Calculated properties

| Compound | Space group | System | Functional | Remark | Formation energy [eV] |
|---|---|---|---|---|---|
| Ga2CuNiIr4 | P4/mmm, No. 123 | neutral Cu-site vacancy, 32-atom host supercell, chemical potentials taken from the elemental phases | PBEsol | - | 1.01 |
| ZnCu2GeS2Te2 | Fmm2, No. 42 | neutral Zn-on-Ge antisite, 32-atom host supercell, chemical potentials taken from the elemental phases | HSE06 | doubtful: it includes the strain energy of another functional's geometry | -0.24 |
| LaPt3Al2 | P6/mmm | neutral Al interstitial, 36-atom cell, from the pure elements | HSE06 | doubtful: it includes the strain energy of another functional's geometry | 1.52 |
| Y6As3TeS2 | C2/m, No. 12 | neutral S-site vacancy, 36-atom host supercell, chemical potentials taken from the elemental phases | PBEsol | doubtful: it relaxed to a cell whose proportions differ from the given one's by over 8% | 4.54 |
| PdRh5Y6 | Cmmm, No. 65 | neutral Y-site vacancy (next to 2 Pd and 6 Rh), 36-atom host supercell, chemical potentials taken from the elemental phases | PET-OMat-S (machine-learned potential) | - | 2.87 |
| Zn5MgSe2Te4 | P3m1, No. 156 | neutral Zn-site vacancy (site 2 of 5), 36-atom host supercell, chemical potentials taken from the elemental phases | PBEsol | - | 2.03 |
| Ti4NbNi3Ge4 | Pm | neutral Ni vacancy (3-fold site), 24-atom cell, from the pure elements | r2SCAN+rVV10 | - | 1.86 |
| Ti3TaC4 | Pm-3m, No. 221 | neutral C-site vacancy (next to 6 Ti), 32-atom host supercell, chemical potentials taken from the elemental phases | r2SCAN | doubtful | 0.87 |
| Ta3TiC2Sn2 | P3m1, No. 156 | neutral Ta self-interstitial, 32-atom host supercell, chemical potentials taken from the elemental phases | r2SCAN | - | 6.84 |
| Al4Ga4N7P | Cm, No. 8 | neutral Ga-site vacancy (site 2 of 4), 32-atom host supercell, chemical potentials taken from the elemental phases | r2SCAN+D3(BJ)-ATM | - | 5.99 |
| CuY2Mg3 | R-3m, No. 166 | neutral Y-site vacancy, 24-atom host supercell, chemical potentials taken from the elemental phases | SOGGA11 | - | 1.19 |
| InAuY | P31m, No. 157 | neutral Au-on-Y antisite, 27-atom host supercell, chemical potentials taken from the elemental phases | r2SCAN | - | 2.63 |
| Sn4GeSi9 | Cm | neutral Si vacancy (site 8 of 9), 42-atom cell, from the pure elements | PBEsol | doubtful: a label or description may not fit the structure that was computed | 1.07 |
| AuNaS2O8 | P21/c, No. 14 | neutral O-site vacancy (site 2 of 4), 48-atom host supercell, chemical potentials taken from the elemental phases | HSE06 | doubtful: it includes the strain energy of another functional's geometry | 1.54 |
| Ga2CuSc2 | P4/mbm, No. 127 | neutral Sc-site vacancy, 30-atom host supercell, chemical potentials taken from the elemental phases | r2SCAN | - | 3.27 |
| Sn2AgPd9 | P4/mmm, No. 123 | neutral C at an interstitial site, 24-atom host supercell, chemical potentials taken from the elemental phases | PET-OMAD-S (machine-learned potential) | - | 1.41 |